Simulation summary

Crystal  Symmetry  Theory  Result
Ba(SeCN)₂  No. 15  r²SCAN+rVV10  lowest zone-centre optical mode frequency -16 cm⁻¹; highest phonon frequency at Γ with the non-analytical term correction 2117 cm⁻¹
Ba2Ta2O7  Cmcm  r²SCAN+rVV10  lowest zone-centre optical mode frequency 30 cm⁻¹; highest phonon frequency at Γ with the non-analytical term correction 876 cm⁻¹; mean polar phonon frequency 44 cm⁻¹
tetragonal BiOI  No. 129  r²SCAN+D4  lowest zone-centre optical mode frequency 42 cm⁻¹; highest phonon frequency at Γ with the non-analytical term correction 496 cm⁻¹; mean polar phonon frequency 46 cm⁻¹
KNaLuF₅  No. 20  r²SCAN+rVV10  lowest zone-centre optical mode frequency 47 cm⁻¹; highest phonon frequency at Γ with the non-analytical term correction 490 cm⁻¹
ScNiPH  No. 187  DFT-r2SCAN  lowest zone-centre optical mode frequency -85 cm⁻¹; highest Γ-point phonon frequency without LO–TO splitting 985 cm⁻¹